Simulation summary

CsGaSe2 [C2/c], In substituting for Ga, 1 in 8 | PET-OMat-S (machine-learned potential) | substitutional energy: 0.30 eV
Cu7Ge [Fm-3m], Sn substituting for Ge, 1 in 4 | r²SCAN+SOC | substitutional energy: 0.33 eV
Mo$_3$Cu$_4$Al$_4$ [Cm], cobalt atom occupying a copper lattice site (site 4 of 4), 1/12 substitution | PET-OMat-S (machine-learned potential) | substitutional energy: -0.28 eV
TaSi$_2$ [P3$_2$12], potassium atom occupying a tantalum lattice site, 1/9 substitution | PET-OMat-S (machine-learned potential) | substitutional energy: 6.71 eV